First-principles data

* Cu<sub>2</sub>MoO<sub>4</sub> (Fddd, #70), tantalum substituting for molybdenum: HSE transition level ε(0/−1) measured from the VBM 0.45 eV, transition level ε(0/−1) measured down from the CBM 2.09 eV
* ZrSe<sub>2</sub>S (P2<sub>1</sub>/m, #11): HSE theoretical 1L band gap 1.35 eV
* MgCdZn2Se4 (I-42m), Zn vacancy: r²SCAN+rVV10 with HSE06 band edges (remark: further charges may be stable) zero-phonon line energy E<sub>ZPL</sub> for capture of an electron by the defect with charge -1 1.20 eV, Franck–Condon relaxation energy on electron trapping by the -1 charge state 0.51 eV, average phonon energy ⟨ħω⟩ for electron trapping at a defect of charge -1 20 meV, lower bound on the Huang–Rhys factor S for electron capture in charge state -1 25.0, classical CC-diagram barrier to nonradiative electron trapping by a defect of charge -1 0.24 eV, vertical emission energy for radiative electron capture by the -1 state 0.69 eV
* (001)-oriented Ba<sub>2</sub>W<sub>3</sub>O<sub>10</sub> surface (C2/m, #12), terminated by WO<sub>2</sub> over 2 O and, on the other side, terminated by Ba over Ba and O: r²SCAN+U mean surface excess energy per unit area 0.82 J/m2, isotropic part of the mean tensile surface stress 0.1 N/m
* (10-11)-oriented Ca<sub>2</sub>Pd<sub>3</sub>In surface (R-3m, #166), terminated by Pd over Ca and, on the other side, terminated by Ca over Pd<sub>2</sub>In: r²SCAN mean surface excess energy per unit area 1.05 J/m2, isotropic part of the mean tensile surface stress 1.4 N/m
* RbH<sub>2</sub>PO<sub>3</sub> (P2<sub>1</sub>/c, #14), strontium substituting for rubidium, at (0.05, 0.02, 0.23) on a 4e lattice site: r²SCAN with HSE06 band edges N<sub>unpaired</sub> (q = +1) 0.00, N<sub>unpaired</sub> (q = 0) 1, N<sub>unpaired</sub> (q = -1) 0.00
* (100)-oriented CaAgSb surface (Pnma, #62), terminated by Ca over Ag: r²SCAN (remark: The ionisation energy lies outside the usual range, so it may be wrong) direction-averaged surface stress (tensile positive) -0.2 N/m
* SrSi<sub>7</sub>N<sub>10</sub> (Pc, #7), silicon vacancy defect, 2a site at (0.84, 0.4, 0.59): r²SCAN with HSE06 band edges transition level ε(−3/−4) measured from the VBM 3.32 eV, transition level ε(−3/−4) measured down from the CBM 2.00 eV
* BaLa2O4 (Fd-3m), interstitial H: r²SCAN with HSE06 band edges transition level ε(+1/−1) measured from the VBM 3.37 eV, transition level ε(+1/−1) measured down from the CBM 1.47 eV
* HgTeS (S content 51.4%) (F-43m, #216), random-alloy phase: r²SCAN+rVV10 average Hg–Te nearest-neighbor distance 2.81 Å, average Hg–S nearest-neighbor distance 2.58 Å
* Ti<sub>2</sub>AlO (P6<sub>3</sub>/mmc, #194), dilute boron substituting for oxygen: r²SCAN (remark: with a chemical potential of -5.28 eV for the replaced atom) enthalpy of solution from the pure element -1.05 eV
* AgCd<sub>2</sub>InS<sub>4</sub> (I-42m, #121), indium vacancy defect: r²SCAN+rVV10 with HSE06 band edges (remark: further charges may be stable) N<sub>unpaired</sub> (q = +3) 0.00, N<sub>unpaired</sub> (q = +2) 1, N<sub>unpaired</sub> (q = +1) 0.00, N<sub>unpaired</sub> (q = 0) 1, N<sub>unpaired</sub> (q = -1) 0.00, N<sub>unpaired</sub> (q = -2) 1
* Hf2ZrPt4Sb4 (I-42m), C on Sb's site, site 4e at 0 0 0.27, in the growth that favours it most: r²SCAN with HSE06 band edges formation energy (E<sub>F</sub> = E<sub>g</sub>/2) 5.97 eV
* Ga<sub>2</sub>Te<sub>5</sub> (I4/m, #87), oxygen substituting for tellurium, lattice site 8h, frac. coords 0.19 0.33 0, in the growth limit where the defect forms most readily: r²SCAN+rVV10 with HSE06 band edges formation energy E<sub>f</sub> of the defect with charge 0 for a Fermi level at the top of the valence band 1.67 eV
* InS (Pnnm, #58), fluorine substituting for sulfur: DD-RSH-CAM transition level ε(+1/−1) measured from the VBM 1.89 eV, transition level ε(+1/−1) measured down from the CBM 0.51 eV
* Ag2Al2SeS3 (C2), Al vacancy, in the growth that favours it most: r²SCAN with HSE06 band edges formation energy (E<sub>F</sub> = E<sub>g</sub>/2) 2.70 eV
* SrSiO3 (P-1), (011) surface, ending in O over Sr, from the bulk band edges: HSE electron affinity χ 1.08 eV
* WS2 (R3m): HSE theoretical 1L band gap 2.32 eV
* CaBi2HfO6 (R3), O vacancy, site 9b at 0.03 0.75 0.61: r²SCAN with HSE06 band edges (remark: further charges may be stable) E<sub>ZPL</sub> (hole capture, initial charge 0) 2.46 eV, reorganisation energy λ for hole capture by a centre of charge 0 0.83 eV, mean phonon energy E<sub>ph</sub> for capture of a hole by the 0 charge state 41 meV, lower bound on the HR factor for hole capture at charge 0 20.0, classical activation energy for non-radiative capture of a hole by the defect with charge 0 0.80 eV, free-to-bound emission peak (radiative hole capture, initial q = 0) 1.63 eV
* GeSeS (P21/c), Se vacancy: r²SCAN+rVV10 with HSE06 band edges E<sub>ZPL</sub> (hole capture, initial charge -1) 1.90 eV, reorganisation energy λ for hole capture by a centre of charge -1 0.63 eV, mean phonon energy E<sub>ph</sub> for capture of a hole by the -1 charge state 20 meV, lower bound on the HR factor for hole capture at charge -1 30.8, classical activation energy for non-radiative capture of a hole by the defect with charge -1 0.64 eV, free-to-bound emission peak (radiative hole capture, initial q = -1) 1.27 eV
* β-TaON (P21/c), C on N's site, in the growth that favours it most: r²SCAN with HSE06 band edges formation energy E<sub>f</sub> of the defect with charge +3 for a Fermi level at the top of the valence band -1.71 eV, formation energy E<sub>f</sub> of the defect with charge +2 for a Fermi level at the top of the valence band -0.35 eV, formation energy E<sub>f</sub> of the defect with charge 0 for a Fermi level at the top of the valence band 2.94 eV, formation energy E<sub>f</sub> of the defect with charge -1 for a Fermi level at the top of the valence band 4.15 eV
* Bi<sub>2</sub>Se<sub>2</sub>S (Pnma, #62), fluorine substituting for selenium, Wyckoff site 4c, atomic coordinates 0.22, 0.25, 0.3: r²SCAN+rVV10 with HSE06 band edges transition level ε(+1/0) measured from the VBM 1.53 eV, transition level ε(+1/0) measured down from the CBM 0.00 eV
* Nb<sub>3</sub>PoI<sub>7</sub> (P3m1, #156): r²SCAN+rVV10 exfoliation energy per unit area 17.0 meV/Å^2, E<sub>exfol</sub>/atom 79 meV/atom, vacuum level difference between the two sides of the monolayer 0.44 eV
* periclase (MgO), vacancy–titanium complex (Vac<sub>O</sub>–Ti<sub>Mg</sub>): PBE0 (remark: Ti_Mg–v_O(+4) may not be converged) transition level ε(+4/+3) measured from the VBM 1.95 eV
* HoFe4Al8 (I4/mmm), neutral missing iron atom (VFe), Fe-rich conditions: r²SCAN E<sub>f</sub> 1.93 eV
* (110)-oriented phi-AgIn<sub>2</sub> surface, terminated by a half-occupied layer of In over In: r²SCAN direction-averaged surface stress (tensile positive) 0.5 N/m
* Ge3TeSe2 (P3m1), Co on Ge's site, site 1b at 1/3 2/3 0.32: r²SCAN+rVV10 with HSE06 band edges transition level ε(0/−1) measured from the VBM 0.16 eV, transition level ε(0/−1) measured down from the CBM 0.54 eV
* (201)-oriented Cu<sub>7</sub>Ag surface (Cmmm, #65), terminated by Cu<sub>7</sub>Ag over Cu<sub>7</sub>Ag: r²SCAN direction-averaged surface stress (tensile positive) 1.7 N/m
* YSi<sub>2</sub> (P6/mmm, #191), Zr in dilute solid solution: r²SCAN (remark: it replaces Y; with a chemical potential of -1.93 eV for the replaced atom) enthalpy of solution from the pure element -0.99 eV
* Ba9La2S12 (C2/m), (13-3) surface, ending in 2 S over Ba9La2S8, from the bulk band edges: r²SCAN+rVV10 IP 4.81 eV
* SrO<sub>3</sub> (Aea2, #41), chlorine substituting for oxygen, 8b position, fractional coordinates 0.12, 0.14, 0.62: r²SCAN with HSE06 band edges (remark: further charges may be stable) transition level ε(0/−1) measured from the VBM 1.99 eV, transition level ε(0/−1) measured down from the CBM 2.49 eV
* monoclinic ZrO<sub>2</sub>, oxygen–silicon complex (O<sub>i</sub>–Si<sub>Zr</sub>): HSE pairing energy (energy released on pairing) for Si<sub>Zr</sub><sup>×</sup> + O<sub>i</sub><sup>•</sup> → (Si<sub>Zr</sub>-O<sub>i</sub>)<sup>•</sup> 0.99 eV, pairing energy (energy released on pairing) for Si<sub>Zr</sub><sup>×</sup> + O<sub>i</sub><sup>×</sup> → (Si<sub>Zr</sub>-O<sub>i</sub>)<sup>×</sup> 0.63 eV, pairing energy (energy released on pairing) for Si<sub>Zr</sub><sup>×</sup> + O<sub>i</sub>′′ → (Si<sub>Zr</sub>-O<sub>i</sub>)′′ 0.80 eV